Simulation summary

Within r2SCAN, rhombohedral Ra$_{2}$BaPt$_{2}$ (R-3m, no. 166) is found to have a net spin moment of 0.00 Bohr magnetons per atom.